Compound  Space group  Case  Theory  Result
Co₂PtNi₃  Amm2, #38  -  EAM (force field)  softest optical mode frequency at q = 0 (negative if unstable) 83.43 cm⁻¹
Ta2N  P-31m  -  HSE06  mean density of states in a window of roughly ±0.4 eV centred on EF 0.273 states/eV per atom
Ni₅Cu₆  C2/m, #12  (100) surface, film thickness 12.2 Å  MS-PBEl  mean density of states in a window of roughly ±0.2 eV centred on EF 1.127 states/eV per atom
Si₈Ge₃C₃Sn₂  Pm, #6  -  r²SCAN  ΔEf 0.37 eV per atom